Hf3P4 (I-43d)
functional: LDA
remark: doubtful: it includes the strain energy of another functional's geometry
formation energy from the elements: -1.10 eV/atom

Al3PAs2 (I-4m2)
functional: LDA
formation energy from the elements: -0.51 eV/atom

SnGe2Sb2Te6 (R3m), at 4 GPa
functional: HSE
theoretical E<sub>gap</sub>: 0.00 eV

Hf<sub>2</sub>MoPt (P4/mmm)
functional: r2SCAN+SOC
theoretical E<sub>gap</sub>: 0.00 eV

SnGeO<sub>4</sub> (Pmmm), +3% uniaxial deformation along [100]
functional: r²SCAN
remark: without LO-TO splitting
top zone-centre optical mode: 859 cm^-1

LiRbTe (F-43m)
functional: HSE
V/N: 39.8 Å3/atom

WZ InP, +1.5% axial strain along [1-100] at fixed cross-section
functional: r²SCAN
avg. NN distance r<sub>NN</sub>: 2.567 Å
smallest first-neighbour distance of indium: 2.567 Å
distance from In to its farthest first-shell neighbor: 2.575 Å

CoCuAl (P4/nmm)
functional: optB88-vdW
magnetic moment: 0.41 Bohr magnetons per atom

wurtzite CdO (P6<sub>3</sub>mc), initial space group Cmc21
functional: r²SCAN
crystal density: 6.473 g/cm3
avg. NN distance r<sub>NN</sub>: 2.200 Å
a-axis lattice constant: 3.665 Å
c-axis length: 5.663 Å
minimum pair distance r<sub>min</sub> around Cd sites: 2.200 Å
experiment: CdO (cubic, Fm-3m): density 8150 kg/m³, or 8.15 g/cm³ (298 K)

IrSnSe<sub>4</sub> (C2/m), -1.6% biaxial strain parallel to (100)
functional: r2SCAN+D3(BJ)
a-axis lattice constant: 11.64 Å
cell parameter along the b axis: 3.654 Å
c-axis length: 6.541 Å
crystal density: 7.652 g/cm3
avg. NN distance r<sub>NN</sub>: 2.509 Å
smallest first-neighbour distance of tin: 2.670 Å

In<sub>2</sub>SSe<sub>2</sub> (Imm2)
functional: r²SCAN
remark: doubtful
m<sub>h</sub>* (harmonic average over directions): 1.287 m_0

B3 BeS
functional: PET-OMat-S (machine-learned potential)
ΔE relative to the WZ phase: -6.86 meV atom⁻¹

ZrTiSb (P4/nmm)
functional: LDA
V/N: 19.5 Å3/atom

Ta3C2 (R-3m)
functional: r²SCAN
bulk resistivity at room temperature: 14.2 μΩ-cm

Mg<sub>4</sub>Se<sub>3</sub>Te (Cm), +1% axial strain along [010] at fixed cross-section
functional: r²SCAN
ΔE vs. the undeformed cell: 0.604 meV atom⁻¹
uniaxial tensile stress (negative in compression): 0.685 GPa

Cr<sub>7</sub>Ge (Pm-3), -0.5% biaxial strain parallel to (001)
functional: HISS
theoretical E<sub>gap</sub>: 0.00 eV